{"compound": "ordered TiNb0.5Ta0.5Al4", "space_group": "Cm", "method": "PET-OMAD-S (machine-learned potential)", "bulk modulus [GPa]": 118}
{"compound": "In4TeSeS2", "space_group": "Cm", "system": "sheet, 2 layers", "method": "r2SCAN+D3(BJ)", "theoretical band gap [eV]": 1.52}
{"compound": "ZrSeTe", "space_group": "P3m1", "system": "atomically thin sheet, 2 layers", "method": "PBE+D3(BJ)", "mean distance to the nearest neighbour [Å]": 2.748, "height between the outermost atoms [Å]": 9.778, "mean spacing of the layers [Å]": 6.356}
{"compound": "CuPt-ordered InAlP2", "space_group": "R3m", "method": "rVV10", "remark": "doubtful: it includes the strain energy of another functional's geometry", "formation energy [eV/atom]": -0.41}
{"compound": "CaZnBiF", "space_group": "P4/nmm", "method": "r²SCAN", "lattice constant a [Å]": 4.225, "lattice constant c [Å]": 9.331}
{"compound": "ordered SnS0.5Se0.5", "space_group": "Pmn2_1", "system": "(100) surface, 8.2 Å film", "method": "HSE06@PBE", "theoretical band gap [eV]": 1.54}
{"compound": "ordered Mg0.4Zn0.2Cd0.4O", "space_group": "Cm", "method": "GGA-PBEsol", "energy of mixing from Mg2Zn3O5 and Mg2Cd3O5 in the Cm structure [meV/atom]": 3.350}
{"compound": "Ag3Na5O4", "space_group": "I4/mmm", "system": "neutral Na vacancy (10-fold site), 24-atom cell", "method": "GGA-PBE", "net spin moment of the cell [μB]": 0.998, "largest spin moment on one atom [μB]": 0.223}
{"compound": "CuGaSe2", "space_group": "P3m1", "method": "PBE+D3(BJ)", "density of states within about 0.4 eV of the Fermi level [states/eV per atom]": 0.201}
{"compound": "Ga4Al2N5P", "space_group": "P3m1", "system": "tin on the aluminum site (Sn_Al) (next to 4 N), 1 in 8", "method": "r²SCAN", "density of states within about 0.4 eV of the Fermi level [states/eV per atom]": 0.061}
{"compound": "ordered ZrS0.5Se0.75Te0.75", "space_group": "P3m1", "method": "PBE0", "theoretical widest gap near the Fermi level [eV]": 1.040, "theoretical gap between filled and empty levels [eV]": 1.040}
{"compound": "InGa5N6", "space_group": "Cm", "system": "neutral gallium monovacancy (V_Ga) (site 5 of 5), 36-atom cell", "method": "GGA-PBEsol", "mean outward shift of the defect site's first shell of neighbours [Å]": 0.196, "largest shift of a host atom [Å]": 0.285}
{"compound": "NbWTe3S", "system": "atomically thin sheet", "method": "GGA-PBEsol", "energy of mixing from NbWS4 and NbWTe4 as such sheets [meV/atom]": 18.10}
{"compound": "FeCo2Ni", "space_group": "I-4m2", "method": "WC", "magnetic moment [μB/atom]": 1.60}
{"compound": "InAlTe3", "space_group": "R-3", "system": "lead on the aluminum site (Pb_Al), 1 in 6", "method": "rev-vdW-DF2", "remark": "doubtful: it includes the strain energy of another functional's geometry", "substitution energy [eV]": 1.25}
{"compound": "rock-salt HfN", "space_group": "Fm-3m", "system": "(001) surface, 15.9 Å film", "method": "GGA-PBE", "surface energy [J/m2]": 1.47}